180° DW on (10-10) in wurtzite-type CuBr, the zigzag inversion boundary IDB* by HSE06 on r2SCAN+rVV10 geometries (remark: not checked against measurements; the functionals may have ended in unlike forms of the wall; a lower form on the path isn't counted) => domain wall formation energy (DWE) 180 mJ/m²
(010) 180° domain wall in orthorhombic Pca21 Hf0.821Ti0.179O2, with the tetragonal pattern reversed and the polar layers in register, which is locally Pbca, one random arrangement of 168 sites by r2SCAN on r2SCAN+rVV10 geometries (remark: not checked against measurements) => domain wall formation energy (DWE) 1 mJ/m²
(100) 180° domain wall in orthorhombic Pca21 HfO2, with the tetragonal pattern kept and the polar layers shifted by half a cell, strained across the polar axis by 0% along a and -1.5% along b by DFT (PBEsol) (remark: not checked against measurements; the functionals may have ended in unlike forms of the wall) => domain wall formation energy (DWE) 482.8 mJ/m²